Computed values

With MS2, we obtain for Ga substituting for Si (site 1 of 5) in Ti4GeSi7 (space group C2) (14.3% Ga) a density of states within about 0.4 eV of the Fermi level of 0.424 states/eV per atom.

Calculations on a Zn_{Al} center in beta-lithium aluminide (12.5% Zn substitution) with PW91 (remark: doubtful) yield a density of states within about 0.4 eV of the Fermi level of 0.170 states/eV per atom.

Calculations on RuNi₂Al₃ (space group No. 10) with SCAN yield a density of states within about 0.4 eV of the Fermi level of 0.385 states/eV per atom.

Calculations on Na₂ZnHgH₆ (space group No. 225) with DFT (PBE) yield a density of states within about 0.4 eV of the Fermi level of 0.104 states/eV per atom.